Computed values

Ge<sub>2</sub>Ni<sub>7</sub>V [I4/mmm], at 2 GPa | MS2 | density of states within about 0.2 eV of the Fermi level: 0.446 states/eV per atom
Co<sub>2</sub>Ta [Fd-3m], +1.5% equibiaxial strain in (001) | HISS | density of states within about 0.2 eV of the Fermi level: 0.610 states/eV per atom | spin polarisation near the Fermi level: 25.50 % | largest spin moment on one atom: 2.004 μB
AlHf<sub>2</sub>Nb [Cmcm], -3% uniaxial deformation along [001] | GGA-PBEsol | density of states within about 0.2 eV of the Fermi level: 0.811 states/eV per atom | energy relative to the unstrained cell: 8.561 meV/atom | uniaxial stress, positive in tension: -4.814 GPa
CoZn2Ge [P63/mmc] | GGA-PBEsol | density of states within about 0.2 eV of the Fermi level: 0.271 states/eV per atom
CoPd<sub>5</sub> [P-6m2] | MVS | density of states within about 0.2 eV of the Fermi level: 1.120 states/eV per atom | spin polarisation near the Fermi level: -69.62 % | largest spin moment on one atom: 2.245 μB
MoPd7 [I4/mmm], -1.5% biaxial strain in the (100) plane | r2SCAN+SOC | density of states within about 0.2 eV of the Fermi level: 0.832 states/eV per atom
Mg2HfIn [P4/mmm] | LDA (VWN) | density of states within about 0.2 eV of the Fermi level: 0.460 states/eV per atom | mean Fermi velocity: 4.955 10⁵ m/s
O<sub>2</sub>VW [R-3m] | GGA-PBEsol | density of states within about 0.2 eV of the Fermi level: 0.630 states/eV per atom | mean Fermi velocity: 3.437 10⁵ m/s
HfSnMgN [Cmcm], on the lattice of HfSnZnN | r2SCAN+rVV10 | density of states within about 0.2 eV of the Fermi level: 0.297 states/eV per atom
S<sub>4</sub>Se<sub>2</sub>TiV<sub>2</sub> [P3m1], lattice fixed to that of V<sub>2</sub>CrS<sub>4</sub>Se<sub>2</sub> | r2SCAN+rVV10 | density of states within about 0.2 eV of the Fermi level: 0.212 states/eV per atom | spin polarisation near the Fermi level: -39.80 % | largest spin moment on one atom: 1.045 μB
AlS<sub>2</sub>Sc<sub>4</sub>Se [P2/m] | HSE | density of states within about 0.2 eV of the Fermi level: 0.336 states/eV per atom
AlAu [P2<sub>1</sub>3] | r2SCAN-L | density of states within about 0.2 eV of the Fermi level: 0.200 states/eV per atom
Al<sub>5</sub>Pt<sub>2</sub>Ti [P2/m] | GGA-PBEsol | density of states within about 0.2 eV of the Fermi level: 0.558 states/eV per atom | shear modulus (Hill average): 52.81 GPa | Young's modulus (Hill average): 141.4 GPa | Poisson's ratio (Hill average): 0.339 | longitudinal speed of sound in a polycrystal: 5.229 km/s | transverse speed of sound in a polycrystal: 2.580 km/s
Nb2In [Cmcm] | rev-vdW-DF2 | density of states within about 0.2 eV of the Fermi level: 0.639 states/eV per atom
PbGeS3 [P-31m] | vdW-DF3-opt1 (remark: doubtful) | density of states within about 0.2 eV of the Fermi level: 0.529 states/eV per atom
CoCu2 [P-3m1], -3% biaxial strain in the (0001) plane | mBEEF | density of states within about 0.2 eV of the Fermi level: 0.490 states/eV per atom | mean Fermi velocity: 5.827 10⁵ m/s | spin polarisation near the Fermi level: -44.33 % | largest spin moment on one atom: 1.803 μB
AgSnGe2Te4 [P2/m] | r²SCAN | density of states within about 0.2 eV of the Fermi level: 0.422 states/eV per atom
BaO<sub>6</sub>PbTa<sub>2</sub> [P4/mmm] | r2SCAN+rVV10 | density of states within about 0.2 eV of the Fermi level: 0.334 states/eV per atom
MgSnSTe [Amm2] | WC | density of states within about 0.2 eV of the Fermi level: 0.037 states/eV per atom
Co<sub>2</sub>Mg<sub>4</sub>SrY [Amm2], lattice fixed to that of SrYMg<sub>4</sub>Pt<sub>2</sub> | r²SCAN | density of states within about 0.2 eV of the Fermi level: 0.624 states/eV per atom | spin polarisation near the Fermi level: -19.48 % | largest spin moment on one atom: 1.841 μB
NiPtFe₂N [P4/mmm, #123], at 10 GPa | r²SCAN | density of states within about 0.2 eV of the Fermi level: 0.533 states/eV per atom | spin polarisation near the Fermi level: -67.92 % | largest spin moment on one atom: 2.803 μB | orbital moment of the most magnetic element: 0.044 μB
Li<sub>3</sub>Rh<sub>2</sub> [R-3m], at 4 GPa | BEEF-vdW | density of states within about 0.2 eV of the Fermi level: 0.947 states/eV per atom
Mg3Y4Ag [P4/mmm] | v2-sregTM | density of states within about 0.2 eV of the Fermi level: 1.049 states/eV per atom
tetragonal calcium cobalt iron germanide (CaCoFeGe₂) [#119] | GGA-PBEsol | density of states within about 0.2 eV of the Fermi level: 0.685 states/eV per atom | spin polarisation near the Fermi level: -20.22 % | largest spin moment on one atom: 0.348 μB